Computed values

Sc<sub>2</sub>ZrGa<sub>9</sub> in P4/mmm, No. 123 by r2SCAN => elastic constant (C11) 152 GPa, elastic constant (C12) 58.4 GPa, elastic constant (C13) 58.1 GPa, elastic constant (C33) 154 GPa, elastic constant (C44) 29.1 GPa, elastic constant (C66) 28.2 GPa
BaCuP in I4<sub>1</sub>md, No. 109 by r2SCAN => nearest neighbours (Cu–P) 2.42 Å, nearest neighbours (Ba–Cu) 3.25 Å
Y<sub>2</sub>Cu<sub>2</sub>Sn in Immm, No. 71 by r2SCAN => width of hyperbolic range 0.00 eV, mean interband ε2 from 800 to 2500 nm 32
Mn4CoRu in Cmmm by r2SCAN => mean interband ε2 from 800 to 2500 nm 31
Cu<sub>6</sub>GeWSe<sub>8</sub> in P6<sub>3</sub>mc, No. 186 by r2SCAN shifted to the HSE06 gap => refractive index at long wavelengths 2.91, electronic permittivity 8.46, refractive index at 589 nm 3.37, birefringence at long wavelengths 0.004, birefringence at 589 nm 0.018, onset of direct absorption at 1 per μm 1.40 eV
Sr<sub>2</sub>MgNi<sub>3</sub>As<sub>4</sub> in P-4m2, No. 115 by r2SCAN => mean Bader charge (Sr) 1.39 e, mean Bader charge (Mg) 1.60 e, mean Bader charge (Ni) -0.14 e, mean Bader charge (As) -0.99 e
C<sub>8</sub>H<sub>14</sub>N<sub>4</sub>O<sub>6</sub>P<sub>2</sub> in P-1, No. 2 by r2SCAN+rVV10 => mean electron mass 3.30 m_e
Li<sub>4</sub>CrOsO<sub>6</sub> in C2, No. 5 by HSE06 => calculated band gap 2.86 eV